Task: estimate the DFT-r2SCAN result for tetragonal CuZrSc2O in P4/mmm, No. 123.
Answer: absorptive part of the interband relative permittivity at 0.5 eV 18, absorptive part of the interband relative permittivity at 0.75 eV 25, absorptive part of the interband relative permittivity at 1 eV 28, absorptive part of the interband relative permittivity at 1.25 eV 23, absorptive part of the interband relative permittivity at 1.5 eV 20 and absorptive part of the interband relative permittivity at 2 eV 17

Task: estimate the r2SCAN+rVV10 result for orthorhombic CuBa2S3 in Immm, No. 71.
Answer: absorptive part of the interband relative permittivity at 0.5 eV 0.00, absorptive part of the interband relative permittivity at 0.75 eV 0.06, absorptive part of the interband relative permittivity at 1 eV 0.32, absorptive part of the interband relative permittivity at 1.25 eV 0.28, absorptive part of the interband relative permittivity at 1.5 eV 0.21 and absorptive part of the interband relative permittivity at 2 eV 1.4

Task: estimate the DFT-r2SCAN result for LaMg2Zn in Cmcm.
Answer: absorptive part of the interband relative permittivity at 3 eV 4.6 and absorptive part of the interband relative permittivity at 5 eV 5.1

Q: What does DFT-r2SCAN give for cubic AuPt4Y in F-43m, No. 216?
A: The absorptive part of the interband relative permittivity at 0.5 eV is 42, the absorptive part of the interband relative permittivity at 0.75 eV is 32, the absorptive part of the interband relative permittivity at 1 eV is 43, the absorptive part of the interband relative permittivity at 1.25 eV is 32, the absorptive part of the interband relative permittivity at 1.5 eV is 24 and the absorptive part of the interband relative permittivity at 2 eV is 19.

Q: What does DFT-r2SCAN give for tetragonal IrRuYbSi2 in I-4m2, No. 119?
A: The absorptive part of the interband relative permittivity at 3 eV is 9.8 and the absorptive part of the interband relative permittivity at 5 eV is 6.5.

Q: What does DFT-r2SCAN give for ScZr2TiCo2 in Ibam?
A: The absorptive part of the interband relative permittivity at 3 eV is 23 and the absorptive part of the interband relative permittivity at 5 eV is 9.3.

Q: What does DFT-r2SCAN give for orthorhombic Re4LaGeSi in Amm2, No. 38?
A: The absorptive part of the interband relative permittivity at 3 eV is 22 and the absorptive part of the interband relative permittivity at 5 eV is 15.

Q: What does DFT-r2SCAN give for orthorhombic Al5Rh6Mg in Immm, No. 71?
A: The absorptive part of the interband relative permittivity at 3 eV is 12 and the absorptive part of the interband relative permittivity at 5 eV is 4.6.

Task: estimate the DFT-r2SCAN result for hexagonal Ta4ScS8 in P63/mmc, No. 194.
Answer: absorptive part of the interband relative permittivity at 0.5 eV 3.2, absorptive part of the interband relative permittivity at 0.75 eV 1.8, absorptive part of the interband relative permittivity at 1 eV 1.4, absorptive part of the interband relative permittivity at 1.25 eV 1.6, absorptive part of the interband relative permittivity at 1.5 eV 2.8 and absorptive part of the interband relative permittivity at 2 eV 9.0

Q: What does DFT-r2SCAN give for CsCl-type CdLu in Pm-3m, No. 221?
A: The absorptive part of the interband relative permittivity at 3 eV is 10 and the absorptive part of the interband relative permittivity at 5 eV is 4.5.

Q: What does DFT-r2SCAN give for orthorhombic Al2PtSr in Cmcm, No. 63?
A: The absorptive part of the interband relative permittivity at 3 eV is 7.4 and the absorptive part of the interband relative permittivity at 5 eV is 5.0.

Q: What does DFT-r2SCAN give for SmMgTl in P-62m?
A: The absorptive part of the interband relative permittivity at 0.5 eV is 22, the absorptive part of the interband relative permittivity at 0.75 eV is 35, the absorptive part of the interband relative permittivity at 1 eV is 43, the absorptive part of the interband relative permittivity at 1.25 eV is 36, the absorptive part of the interband relative permittivity at 1.5 eV is 32 and the absorptive part of the interband relative permittivity at 2 eV is 26.

Task: estimate the DFT-r2SCAN result for NbRhP in P-62m.
Answer: absorptive part of the interband relative permittivity at 0.5 eV 71, absorptive part of the interband relative permittivity at 0.75 eV 41, absorptive part of the interband relative permittivity at 1 eV 43, absorptive part of the interband relative permittivity at 1.25 eV 33, absorptive part of the interband relative permittivity at 1.5 eV 29 and absorptive part of the interband relative permittivity at 2 eV 25

Task: estimate the DFT-r2SCAN result for hexagonal Rh3SrB2 in P6/mmm, No. 191.
Answer: absorptive part of the interband relative permittivity at 0.5 eV 26, absorptive part of the interband relative permittivity at 0.75 eV 24, absorptive part of the interband relative permittivity at 1 eV 24, absorptive part of the interband relative permittivity at 1.25 eV 24, absorptive part of the interband relative permittivity at 1.5 eV 19 and absorptive part of the interband relative permittivity at 2 eV 17

Q: What does DFT-r2SCAN give for Mg2AgAu in P4/mmm?
A: The absorptive part of the interband relative permittivity at 3 eV is 3.0 and the absorptive part of the interband relative permittivity at 5 eV is 3.6.

Q: What does r2SCAN+rVV10 give for monoclinic SnHfNa2Se4 in P2/m, No. 10?
A: The absorptive part of the interband relative permittivity at 0.5 eV is 0.30, the absorptive part of the interband relative permittivity at 0.75 eV is 0.15, the absorptive part of the interband relative permittivity at 1 eV is 0.10, the absorptive part of the interband relative permittivity at 1.25 eV is 0.74, the absorptive part of the interband relative permittivity at 1.5 eV is 2.0 and the absorptive part of the interband relative permittivity at 2 eV is 13.

Q: What does DFT-r2SCAN give for monoclinic Ga2Ni4Y2Ba in C2/m, No. 12?
A: The absorptive part of the interband relative permittivity at 0.5 eV is 78, the absorptive part of the interband relative permittivity at 0.75 eV is 42, the absorptive part of the interband relative permittivity at 1 eV is 30, the absorptive part of the interband relative permittivity at 1.25 eV is 23, the absorptive part of the interband relative permittivity at 1.5 eV is 19 and the absorptive part of the interband relative permittivity at 2 eV is 16.

Q: What does DFT-r2SCAN give for tetragonal CuRhHf2 in P4/mmm, No. 123?
A: The absorptive part of the interband relative permittivity at 0.5 eV is 46, the absorptive part of the interband relative permittivity at 0.75 eV is 26, the absorptive part of the interband relative permittivity at 1 eV is 27, the absorptive part of the interband relative permittivity at 1.25 eV is 23, the absorptive part of the interband relative permittivity at 1.5 eV is 24 and the absorptive part of the interband relative permittivity at 2 eV is 13.

Task: estimate the DFT-r2SCAN result for tetragonal Cu4CaAs2 in P42/mnm, No. 136.
Answer: absorptive part of the interband relative permittivity at 0.5 eV 11, absorptive part of the interband relative permittivity at 0.75 eV 9.2, absorptive part of the interband relative permittivity at 1 eV 15, absorptive part of the interband relative permittivity at 1.25 eV 21, absorptive part of the interband relative permittivity at 1.5 eV 14 and absorptive part of the interband relative permittivity at 2 eV 23

Q: What does DFT-r2SCAN give for tetragonal InAuZr2 in P4/mmm, No. 123?
A: The absorptive part of the interband relative permittivity at 3 eV is 13 and the absorptive part of the interband relative permittivity at 5 eV is 11.

Q: What does DFT-r2SCAN give for ZrCuSi in Pnma?
A: The absorptive part of the interband relative permittivity at 0.5 eV is 38, the absorptive part of the interband relative permittivity at 0.75 eV is 36, the absorptive part of the interband relative permittivity at 1 eV is 26, the absorptive part of the interband relative permittivity at 1.25 eV is 21, the absorptive part of the interband relative permittivity at 1.5 eV is 19 and the absorptive part of the interband relative permittivity at 2 eV is 19.

Q: What does DFT-r2SCAN give for hexagonal Laves phase Os2Sm?
A: The absorptive part of the interband relative permittivity at 0.5 eV is 68, the absorptive part of the interband relative permittivity at 0.75 eV is 63, the absorptive part of the interband relative permittivity at 1 eV is 51, the absorptive part of the interband relative permittivity at 1.25 eV is 40, the absorptive part of the interband relative permittivity at 1.5 eV is 39 and the absorptive part of the interband relative permittivity at 2 eV is 34.

Task: estimate the DFT-r2SCAN result for body-centered cubic K.
Answer: absorptive part of the interband relative permittivity at 0.5 eV 0.00, absorptive part of the interband relative permittivity at 0.75 eV 0.00, absorptive part of the interband relative permittivity at 1 eV 0.00, absorptive part of the interband relative permittivity at 1.25 eV 0.01, absorptive part of the interband relative permittivity at 1.5 eV 0.02 and absorptive part of the interband relative permittivity at 2 eV 0.04

Task: estimate the DFT-r2SCAN result for ScPt5Al2 in I4/mmm.
Answer: absorptive part of the interband relative permittivity at 3 eV 21 and absorptive part of the interband relative permittivity at 5 eV 8.3

Task: estimate the DFT-r2SCAN result for cubic Cr3S4 in Fd-3m, No. 227.
Answer: absorptive part of the interband relative permittivity at 3 eV 3.7 and absorptive part of the interband relative permittivity at 5 eV 6.4

Task: estimate the DFT-r2SCAN result for cubic InAgY2 in Fm-3m, No. 225.
Answer: absorptive part of the interband relative permittivity at 3 eV 10 and absorptive part of the interband relative permittivity at 5 eV 3.9

Q: What does DFT-r2SCAN give for orthorhombic InAg5 in Amm2, No. 38?
A: The absorptive part of the interband relative permittivity at 0.5 eV is 86, the absorptive part of the interband relative permittivity at 0.75 eV is 53, the absorptive part of the interband relative permittivity at 1 eV is 48, the absorptive part of the interband relative permittivity at 1.25 eV is 28, the absorptive part of the interband relative permittivity at 1.5 eV is 17 and the absorptive part of the interband relative permittivity at 2 eV is 9.1.

Task: estimate the r2SCAN+rVV10 result for orthorhombic ordered YTe0.75Se0.25 in Cmmm, No. 65.
Answer: absorptive part of the interband relative permittivity at 3 eV 2.9 and absorptive part of the interband relative permittivity at 5 eV 8.0

Q: What does DFT-r2SCAN give for orthorhombic ordered Hf1.5Zr0.5Ni in Fmm2, No. 42?
A: The absorptive part of the interband relative permittivity at 3 eV is 12 and the absorptive part of the interband relative permittivity at 5 eV is 6.4.

Q: What does DFT-r2SCAN give for Sr2Ca2Mg3 in Cmmm?
A: The absorptive part of the interband relative permittivity at 0.5 eV is 60, the absorptive part of the interband relative permittivity at 0.75 eV is 25, the absorptive part of the interband relative permittivity at 1 eV is 20, the absorptive part of the interband relative permittivity at 1.25 eV is 12, the absorptive part of the interband relative permittivity at 1.5 eV is 7.3 and the absorptive part of the interband relative permittivity at 2 eV is 8.2.

Task: estimate the DFT-r2SCAN result for TiTaNb2 in P4/mmm.
Answer: absorptive part of the interband relative permittivity at 0.5 eV 106, absorptive part of the interband relative permittivity at 0.75 eV 74, absorptive part of the interband relative permittivity at 1 eV 32, absorptive part of the interband relative permittivity at 1.25 eV 21, absorptive part of the interband relative permittivity at 1.5 eV 16 and absorptive part of the interband relative permittivity at 2 eV 13

Q: What does DFT-r2SCAN give for tetragonal ZnMg2BaGe in I4mm, No. 107?
A: The absorptive part of the interband relative permittivity at 0.5 eV is 18, the absorptive part of the interband relative permittivity at 0.75 eV is 13, the absorptive part of the interband relative permittivity at 1 eV is 8.9, the absorptive part of the interband relative permittivity at 1.25 eV is 15, the absorptive part of the interband relative permittivity at 1.5 eV is 26 and the absorptive part of the interband relative permittivity at 2 eV is 22.